## 2H-AlN, Be_Al–Hᵢ, charge -1, spin 1/2, about Cs symmetry, nucleus: Al with 4 N at 1.87 to 1.91 Å, 3.86 Å from the atom with the most spin, mean of 2 alike
r²SCAN on HSE06 geometries results
remark: this charge is never the stable one
aluminum-27 nuclear quadrupole coupling eQV_zz/h: -3.20 MHz
spin-up minus spin-down electron count in the atom's Voronoi cell: 0.018 electrons

## amorphous In-Ga-Zn-O (In:Ga:Zn = 3:1:2), O atom (bonded to 1 In, 1 Ga and 2 Zn; 3.54 Å from the defect) at an O vacancy (charge 0; the missing O was bonded to 3 In and 1 Ga; nearest metals In at 1.5 Å, Ga at 1.8 Å, In at 2.3 Å, In at 2.4 Å and Zn at 3.0 Å)
LAK on r²SCAN geometries results
remark: such values missed their lab check; a learned potential made the glass; it may ionize in a larger cell
nuclear quadrupole coupling constant C_Q of ¹⁷O: -2.10 MHz

## c-BN, C_N–O_N, charge +1, spin 1/2, about C1 symmetry, nucleus: N with 4 B at 1.56 to 1.59 Å, 2.51 Å from the atom with the most spin
HSE06 hybrid DFT results
net p-electron spin within the atom's projector augmented-wave sphere: 0.039 electrons

## amorphous indium-zinc oxide (1:2 In:Zn), Zn atom (bonded to 4 O; 3.07 Å from the defect) at interstitial H (charge -1; as a hydroxyl; nearest metals Zn at 2.2 Å, In at 2.5 Å, Zn at 2.5 Å, Zn at 2.6 Å and Zn at 2.7 Å)
HSE06 on r²SCAN geometries results
remark: such values missed their lab check; a learned potential made the glass; it may ionize in a larger cell; metals trap two of the electrons, and in HSE06 such forms are almost never as stable as charge +1; includes a lasting rearrangement of the glass
zinc-67 quadrupolar coupling C_Q: -16.6 MHz

## interstitial O near the interface of amorphous SiO2 on amorphous InGaZnO4 (model 2), 4.0 Å into the amorphous InGaZnO4 from interface 2, bonded to 2 In + 1 Zn at charge +2, bonded to 2 In + 1 Zn at charge -2
TASK results
remark: one site in one model; the defect moves or rebonds away from this site; the same calculation in HSE06 missed its lab check
spacing of the (q/q−1) and (q+1/q) charge transition levels, U_eff = ε(q/q−1) − ε(q+1/q), at q = +1: 0.69 eV

## non-crystalline Si₂N₂O with functional groups at areal densities of 1.7 nm⁻² (NH₂), 3.4 nm⁻² (OH) and 3.4 nm⁻² (NH), etch step (*NH)2(*O)Si(OH) + HF(g) → (*NH)2SiF(OH) + *OH (HF breaking the Si-O back bond), fourfold-coordinated Si, initially 1.62/1.66 Å from its O neighbors and 1.70/1.73 Å from its N neighbors, 1.66 Å bond dissociates, 1.18 nm² simulation cell
rev-vdW-DF2//r²SCAN+rVV10 results
remark: not checked against measurements; its edge-sharing tetrahedra may be unusually reactive; one patch of a glass that a learned potential made; one site of one small amorphous model; the product has a lower form; the surface is metastable, as it has a lower form
product energy minus the sum of the isolated reactant energies: -0.45 eV

## tantalum boride (TaB₂) (P6/mmm), vacancy-mediated migration of vanadium, substitutional on the Ta site, paired with V_Ta
r2SCAN meta-GGA results
remark: this method missed its lab check; the ideal crystal is unstable in this method
E_a for diffusion at constant c_v: 5.74 eV

## amorphous In-Ga-Zn-O (In:Ga:Zn = 3:1:1), O atom (bonded to 3 In and 1 Ga; 2.84 Å from the defect) at an O vacancy holding one H (charge -1; as H on metal; the missing O was bonded to 4 In; nearest metals In at 2.2 Å, In at 2.3 Å, In at 2.5 Å, In at 2.6 Å and Ga at 3.5 Å)
r2SCAN meta-GGA results
remark: such values missed their lab check; a learned potential made the glass; it may ionize in a larger cell; metals trap two of the electrons, and in HSE06 such forms are almost never as stable as charge +1
nuclear quadrupole coupling constant C_Q of ¹⁷O: -2.83 MHz
asymmetry η_Q of the quadrupole coupling tensor: 0.15

## orthorhombic Hf₀.₅Zr₀.₅O₂(100)/amorphous SiO₂ stack, Zr atom (bonded to 2 H at 1.89 to 1.91 Å and 6 O at 2.06 to 2.42 Å; bonded to the added H; 1.5 Å into the orthorhombic Hf0.5Zr0.5O2 from the interface) at an O vacancy with added 2 H (charge 0; 0.9 Å into the orthorhombic Hf0.5Zr0.5O2 from the interface) in a stack
r²SCAN ΔSCF on HSE06 geometries results
remark: atoms' shifts narrowly missed their lab check; one small model of the interface; the alloy is an ordered stand-in
Zr 3d core-level shift relative to the same atom in the defect-free structure: -0.17 eV

## ZrO₂:(Sc,Mo) in the polar Pca2₁ phase, on 6.25% and 3.12% of cation sites respectively, zero stress, single Zr₂₉Sc₂MoO₆₄ SQS, homogeneous polarization switching via Pbcm, O ions crossing the cation planes
r²SCAN+rVV10 results
remark: not checked against measurements
switching barrier E_b: 127.3 meV per formula unit
total energy change on polarization reversal with the dopant configuration frozen: 2.0 meV per formula unit
P_sp (half the switching charge along c): 67.5 μC/cm2

## slab model of the monoclinic Hf₀.₅Zr₀.₅O₂ (001) surface (P21/c, free-standing, 6 cation layers), Hf and Zr in alternate planes, 2×1 cell, bare, doped with 1 Ta for Hf and 1 N for O per 53 Å² cell, dopants in the second cation layer at the face with the lower vacuum level before doping
r²SCAN on r²SCAN+rVV10 geometries results
remark: not checked against measurements
Ta solution energy with monoclinic TaON as source and monoclinic HfO₂ as sink: 0.407 eV per Ta
change with doping in E_vac(high) − E_vac(low), with high and low denoting the faces as ranked before doping: 0.21 eV

## O3≡Si• dangling bond near the SiO₂/Si₀.₇₅Ge₀.₂₅(001) interface, with the Si₀.₇₅Ge₀.₂₅ pseudomorphically strained to Si, 3.6 Å into the amorphous SiO2 from interface 2, total charge 0, reaction: Si-H + NH3 → Si-NH2 + H2
r²SCAN+rVV10 results
remark: one path at one site in one model; the reactants have a lower arrangement; not checked against measurements
activation barrier in the forward direction: 1.38 eV

## amorphous Ga-Zn oxide (Ga:Zn = 1:5), Ga atom (with a share of the trapped electrons; neighbours O at 1.89, 1.92 and 1.94 Å; nearest metal Zn at 2.46 Å; 1.58 Å from the defect) at an O vacancy holding one H (charge -1; as H on metal; the missing O was bonded to 1 Ga and 3 Zn; nearest metals Ga at 1.6 Å, Zn at 1.7 Å, Zn at 2.1 Å, Zn at 2.2 Å and Zn at 3.0 Å)
r²SCAN ΔSCF results
remark: not checked against measurements; a learned potential made the glass; it may ionize in a larger cell; metals trap two of the electrons, and in HSE06 such forms are almost never as stable as charge +1; without the cell's charged background, about 0.2 eV higher per unit of positive charge
ΔBE(Ga 2p) relative to the Ga mean in the defect-free film: -0.80 eV

## aqueous cleavage of the Ga-O bond of Ga(OH)2(H2O)-OZn(OH)(H2O)2 (a cluster model of an oxide of In, Ga, Zn or Sn, such as IGZO or ITO) by HF with H3O⁺, with 3 extra waters treated explicitly, 1 mol L⁻¹ preassembled etchant, metal first coordinates the incoming group
ωB97M-V/SMD//B3LYP-D4 results
remark: this method missed its lab check; includes the metal's uptake of water; the metal may hold too few waters; forms with a further bridge, which can be much lower, were left out
electronic energy change from the separated reactants to the second transition state, in which the Ga–O bond is cleaved and 2 H transfers take place: -119.9 kJ mol⁻¹

## zinc-blende SiC, point defect Au_C, 1×10²⁰ cm⁻³ of defects in the +1 charge state, neglecting phonon-carrier scattering
r²SCAN + T-matrix and Boltzmann transport results
remark: this method missed its lab check on dopants that give free carriers; the defect's scattering is probably a little low; rough, as its electronic state depends on the k-points
phonon thermal conductivity at 300 K with mean free paths limited to 20 nm by boundary scattering: 28.1 W m⁻¹ K⁻¹
phonon thermal conductivity at 300 K with mean free paths limited to 100 nm by boundary scattering: 57.6 W m⁻¹ K⁻¹
phonon thermal conductivity at 300 K with mean free paths limited to 1000 nm by boundary scattering: 85.7 W m⁻¹ K⁻¹

## Co(0001) (clean surface), ordered monolayer of the carboxylic acid C11H5F17O2 (R-COOH → RCOO* + ½ H2, R = 1H,1H,2H,2H-perfluorodecyl), 1-molecule cell, 3.17 molecules/nm²
BEEF-vdW on rev-vdW-DF2 geometries results
remark: this kind of calculation missed its lab check; such changes were mostly too negative
work function change upon coating: 0.66 eV

## transition state for the gas-phase silylation reaction MoF₅ + SiH₂Cl₂ → Mo(SiHCl₂)F₄ + HF, reaction path with 2S+1 = 2
ωB97X-D3(BJ) results
net spin population on the first reactant fragment: 1.03

## amorphous Ga-Zn oxide (Ga:Zn = 2:1), O atom (bonded to 4 Ga; 2.92 Å from the defect) at an O vacancy holding two H (charge +2; as one H on metal and a hydroxyl; the missing O was bonded to 2 Ga and 1 Zn; nearest metals Ga at 1.8 Å, Ga at 1.9 Å, Zn at 3.2 Å, Ga at 3.4 Å and Ga at 3.5 Å)
r2SCAN meta-GGA results
remark: such values missed their lab check; a learned potential made the glass
nuclear quadrupole coupling constant C_Q of ¹⁷O: -1.59 MHz
asymmetry η_Q of the quadrupole coupling tensor: 0.42

## an O vacancy near the interface of amorphous SiO2 on monolayer MoS2, 8.0 Å into the amorphous SiO2 from interface 1, total charge 0, reaction: Si-Si + H2O → Si-OH + H-Si
HSE06+D3(BJ) results
remark: one path at one site in one model; may include a change elsewhere in the stack; not checked against measurements
activation barrier in the forward direction: 0.92 eV
reverse barrier: 2.96 eV
total-energy change from initial to final state: -2.04 eV

## sapphire (Al₂O₃), C_Al–Si_Al, charge -1, C1 symmetry, local vibrational mode: the 3rd highest of 5
r2SCAN meta-GGA results
remark: its lab check passed, but had no case like this
wave number within the harmonic approximation: 1012 1/cm
harmonic wavenumber for ²⁸Si → ³⁰Si isotopic substitution at the Si atom of the defect: 1000 1/cm

## Pt substituting for Zr in amorphous Ru₅₀Zr₅₀, averaged over the different sites
RPBE on r²SCAN geometries results
remark: not checked against measurements; a learned potential made the glass; only 1 site gave a value; sites were chosen for an easy hop of the host's atom
defect-pair binding energy with a neighbouring V_Zr (positive: attractive, negative: repulsive): 0.06 eV

## intermediate for Cd-Te bond breaking in aqueous H₃PO₄ etching of CdTe (cluster model Cd(OH)(H₂O)₂-TeH), 3 further explicit waters, etchant at 1 mol/L, a path on which the metal first binds the new group; at this point: with the bond whole and a new group other than water on the metal
ωB97M-V/SMD//B3LYP-D4 results
bond order (Wiberg) of the Cd–Te linkage to the departing fragment: 0.55
q_IAO(central Cd): 1.40 e
intrinsic atomic orbital (IAO) charge of the departing tellurium: -0.59 e

## tungsten carbide (W₂C) (P-31m), vacancy-mediated migration of magnesium, substitutional on the W site, paired with V_W
r2SCAN meta-GGA results
remark: not checked against measurements
solute–vacancy binding energy (positive = attractive): 0.08 eV

## amorphous In-Ga-Zn-O (In:Ga:Zn = 1:4:1), O atom (bonded to 1 In and 2 Ga; 3.74 Å from the defect) at an O vacancy holding one H (charge +1; as H on metal; the missing O was bonded to 1 In and 2 Ga; nearest metals Ga at 2.1 Å, In at 2.5 Å, Ga at 2.6 Å, Ga at 3.2 Å and Ga at 3.4 Å)
LAK on r²SCAN geometries results
remark: such values missed their lab check; a learned potential made the glass
nuclear quadrupole coupling constant C_Q of ¹⁷O: 5.24 MHz

## amorphous gallium-zinc oxide (1:1 Ga:Zn), O atom (of a hydroxyl; neighbours Zn at 2.05 Å (which has 4 O), Ga at 2.08 Å (5 O), Zn at 2.15 Å (4 O); H at 0.978 Å; 0.98 Å from the defect) at interstitial H (charge +1; as a hydroxyl; nearest metals Zn at 2.4 Å, Ga at 2.4 Å, Zn at 2.4 Å, Ga at 2.6 Å and Zn at 3.0 Å)
r2SCAN meta-GGA results
remark: not checked against measurements; a learned potential made the glass; without the cell's charged background, about 0.2 eV higher per unit of positive charge; with the core hole its sign may differ
O 1s XPS binding energy shift (initial-state approximation) referenced to the mean of all O sites in the defect-free film: 1.03 eV
O 1s binding energy shift in the initial-state approximation, relative to the same atom without the defect: 1.34 eV

## the reaction SiH2I2* → SiH2I* + I* on Si-terminated tetragonal MoSi2(112) precovered with 6.5 Br per nm², 1.24 nm² cell
rev-vdW-DF2 results
remark: the layer has a lower arrangement that the search missed; the barrier may be too high, as the path starts above the reactants' lowest state; the surface itself rearranges; the layer rearranges into a higher form than its reference, and a lower one may exist
I-Si bond length in the transition state (breaking bond): 3.05 angstrom
imaginary frequency of the transition state (magnitude, rigid slab): 26 1/cm
net Bader charge on the adsorbate in the activated complex: -0.24 e
ZPE(TS) − ZPE(reactant state): -0.04 eV

## amorphous In-Ga-Zn-O (In:Ga:Zn = 1:1:4), O atom (bonded to 4 Zn; 3.18 Å from the defect) at interstitial H (charge -1; as a hydroxyl; nearest metals Zn at 2.3 Å, Zn at 2.7 Å, Zn at 2.7 Å, Ga at 2.8 Å and In at 2.8 Å)
r2SCAN meta-GGA results
remark: not checked against measurements; a learned potential made the glass; metals trap two of the electrons, and in HSE06 such forms are almost never as stable as charge +1; includes a lasting rearrangement of the glass; without the cell's charged background, about 0.2 eV higher per unit of positive charge; with the core hole its sign may differ
O 1s XPS binding energy shift (initial-state approximation) referenced to the mean of all O sites in the defect-free film: 0.26 eV
O 1s binding energy shift in the initial-state approximation, relative to the same atom without the defect: 0.05 eV

## gaseous Mg(EtCp)F, name: (ethylcyclopentadienyl)fluoromagnesium
ωB97X-D3(BJ) results
shortest Mg–C bond length (central atom to ligand): 2.283 angstrom
longest center-to-ligand Mg–C distance: 2.298 angstrom
Mg–F separation: 1.766 angstrom
EtCp-Mg-F angle: 178 degrees

## aqueous-phase scission of the Si-N linkage of the cluster Si(NH₂)F₂-N(SiH₃)₂ (model for Si3N4) by HO₂⁻, keeping the anion's O-O bond unbroken, 3 extra explicit H2O, [etchant] = 1 M, associative pathway
ωB97M-V/C-PCM//B3LYP-D4 results
remark: this method missed its lab check; probably overstates the barrier, as another protonated group would leave first; ωB97M-V's Si-N barriers are far below those from measured etch rates
Gibbs energy of activation at 25 °C taken as the largest increase from the reactants or any preceding minimum: 56.9 kJ mol⁻¹
log10 k (Eyring, per bond, k in s⁻¹, 25 °C, 1 M etchant): 2.8

## ordered Hf₀.₅Zr₀.₅O₂ (Pc), Al_Hf–W_Hf, polar orthorhombic phase, alternating Hf/Zr (001) layers, charge state -2, S = 3/2, approximately C1 symmetry
r²SCAN on HSE06 geometries results
total spin population on the Al atoms: 0.00 electrons
total spin population on the Hf atoms: 0.04 electrons
total spin population on the O atoms: 0.65 electrons
total spin population on the W atoms: 2.15 electrons
total spin population on the Zr atoms: 0.16 electrons

## gas-phase dissociative ionization e⁻ + SiF(NMe2)2 → Si(NMe2)2 + F⁺ + 2 e⁻
CCSD(T)//ωB97X-D3(BJ) results
remark: not checked against measurements
thermodynamic threshold (T = 0 K): 21.96 eV

## HfSiO₄ in the amorphous state, reaction Si-O + CH3OH → Si-OCH3 + H-O of one molecule with one Si-O bond, one typical bond, r(Si–O) = 1.66 Å, CN(attacked Si) = 4 O, CN(leaving O) = 1 Si + 2 Hf, θ at O = 100°, 101° relative to the bond
PBE0-D3(BJ) on r²SCAN+rVV10 geometries results
remark: barely checked against measurements; a learned potential made the glass; probably about 0.2 eV too low, to judge by coupled cluster on molecules; the search is unsure in glasses with a metal; the highest of 2 saddles; a higher saddle may lie on the way
relative TS energy ΔE_TS (w.r.t. the gas-phase reactant and guest-free glass): 1.70 eV